{"formula": "Ge6Ir2Ni(101) surface", "sg": "No. 71", "xc": "RPBE", "remark": "on (101), next to Ni", "dissociative adsorption barrier of gas-phase H2 (RPBE) [eV]": 0.75, "RPBE energy of the H2 dissociation transition state relative to the gas-phase molecule and clean surface [eV]": 0.75}
{"formula": "Bi2K6O(100) surface", "sg": "No. 12", "xc": "RPBE", "remark": "on (100), nearest to K and O", "dissociative adsorption barrier of gas-phase H2 (RPBE) [eV]": 0.13, "RPBE energy of the H2 dissociation transition state relative to the gas-phase molecule and clean surface [eV]": 0.13}
{"formula": "copper indium disulfide(010) surface", "sg": "No. 8", "xc": "RPBE", "remark": "on (010), nearest to In and S", "dissociative adsorption barrier of gas-phase H2 (RPBE) [eV]": 0.66, "RPBE energy of the H2 dissociation transition state relative to the gas-phase molecule and clean surface [eV]": 0.66}
{"formula": "MgMn4N5(001) surface", "sg": "No. 87", "xc": "RPBE", "remark": "on (001), next to Mn and N", "dissociative adsorption barrier of gas-phase H2 (RPBE) [eV]": 0.97, "RPBE energy of the H2 dissociation transition state relative to the gas-phase molecule and clean surface [eV]": 0.97, "RPBE energy of H2 fragments coadsorbed on neighboring sites [eV]": 0.24}
{"formula": "LaPSrTe(11-20) surface", "sg": "No. 160", "xc": "RPBE", "remark": "on (11−20), next to La and P", "dissociative adsorption barrier of gas-phase H2 (RPBE) [eV]": 0.23, "RPBE energy of the H2 dissociation transition state relative to the gas-phase molecule and clean surface [eV]": 0.23}
{"formula": "Ga2IrLiMg3Pt(0001) surface", "sg": "No. 164", "xc": "RPBE", "remark": "on (0001), next to Pt", "dissociative adsorption barrier of gas-phase H2 (RPBE) [eV]": 0.82, "RPBE energy of the H2 dissociation transition state relative to the gas-phase molecule and clean surface [eV]": 0.82, "RPBE energy of H2 fragments coadsorbed on neighboring sites [eV]": 0.28}
{"formula": "KSrRh3PtBi4", "sg": "P-1", "case": "(010) surface", "xc": "RPBE", "remark": "on (010), nearest to Rh", "dissociative adsorption barrier of gas-phase H2 (RPBE) [eV]": 0.24}
{"formula": "Cd3Pt5(201) surface", "sg": "No. 123", "xc": "RPBE", "remark": "on (201), nearest to Pt", "dissociative adsorption barrier of gas-phase H2 (RPBE) [eV]": 0.18, "RPBE energy of the H2 dissociation transition state relative to the gas-phase molecule and clean surface [eV]": 0.18, "RPBE energy of H2 fragments coadsorbed on neighboring sites [eV]": -0.54}
{"formula": "In5Al7N7", "sg": "P3m1", "case": "(0001) surface", "xc": "RPBE", "remark": "on the second side of (0001), next to In", "dissociative adsorption barrier of gas-phase H2 (RPBE) [eV]": 1.71, "RPBE energy of the H2 dissociation transition state relative to the gas-phase molecule and clean surface [eV]": 1.71, "RPBE energy of H2 fragments coadsorbed on neighboring sites [eV]": 1.20}
{"formula": "Hf4Zr2Sn3N4", "sg": "Pmm2", "case": "(010) surface", "xc": "RPBE", "remark": "on (010), next to Sn", "dissociative adsorption barrier of gas-phase H2 (RPBE) [eV]": 1.28, "RPBE energy of the H2 dissociation transition state relative to the gas-phase molecule and clean surface [eV]": 1.28, "RPBE energy of H2 fragments coadsorbed on neighboring sites [eV]": 0.77}
{"formula": "BaN2Si(010) surface", "sg": "No. 64", "xc": "RPBE", "remark": "on (010), nearest to N", "dissociative adsorption barrier of gas-phase H2 (RPBE) [eV]": 0.12, "RPBE energy of the H2 dissociation transition state relative to the gas-phase molecule and clean surface [eV]": 0.12}
{"formula": "Cu6GeNi(112) surface", "sg": "No. 123", "xc": "RPBE", "remark": "on (112), nearest to Ni", "dissociative adsorption barrier of gas-phase H2 (RPBE) [eV]": 0.07}
{"formula": "AuLa6Te5(01-14) surface", "sg": "No. 164", "xc": "RPBE", "remark": "on (01−14), next to La", "dissociative adsorption barrier of gas-phase H2 (RPBE) [eV]": 0.12, "RPBE energy of the H2 dissociation transition state relative to the gas-phase molecule and clean surface [eV]": 0.12}
{"formula": "In5Rh6Ta(010) surface", "sg": "No. 65", "xc": "RPBE", "remark": "on (010), nearest to Rh", "dissociative adsorption barrier of gas-phase H2 (RPBE) [eV]": 0.15, "activation barrier Ea for H2(ads) dissociation calculated with the RPBE functional [eV]": 0.03, "RPBE energy of H2 fragments coadsorbed on neighboring sites [eV]": -0.24}
{"formula": "Ni7Pt4Te(001) surface", "sg": "No. 139", "xc": "RPBE", "remark": "on (001), next to Ni", "dissociative adsorption barrier of gas-phase H2 (RPBE) [eV]": 2.27, "RPBE energy of the H2 dissociation transition state relative to the gas-phase molecule and clean surface [eV]": 2.27}
{"formula": "Cu6GaGe(112) surface", "sg": "No. 123", "xc": "RPBE", "remark": "on (112), next to Cu", "dissociative adsorption barrier of gas-phase H2 (RPBE) [eV]": 1.01, "RPBE energy of the H2 dissociation transition state relative to the gas-phase molecule and clean surface [eV]": 1.01, "RPBE energy of H2 fragments coadsorbed on neighboring sites [eV]": -0.10}
{"formula": "Mg6Cd2Ti4O7", "sg": "P-3m1", "case": "(0001) surface", "xc": "RPBE", "remark": "on (0001), next to Cd", "dissociative adsorption barrier of gas-phase H2 (RPBE) [eV]": 1.61, "RPBE energy of the H2 dissociation transition state relative to the gas-phase molecule and clean surface [eV]": 1.61, "RPBE energy of H2 fragments coadsorbed on neighboring sites [eV]": 0.73}
{"formula": "Au11Mg6ReSc6Sn12(100) surface", "sg": "No. 6", "xc": "RPBE", "remark": "on the first side of (100), nearest to Mg and Sn", "dissociative adsorption barrier of gas-phase H2 (RPBE) [eV]": 0.79, "RPBE energy of the H2 dissociation transition state relative to the gas-phase molecule and clean surface [eV]": 0.79}
{"formula": "CdLiRhSn(111) surface", "sg": "No. 216", "xc": "RPBE", "remark": "on the Cd side of (111), nearest to Rh", "dissociative adsorption barrier of gas-phase H2 (RPBE) [eV]": 0.30, "RPBE energy of the H2 dissociation transition state relative to the gas-phase molecule and clean surface [eV]": 0.30}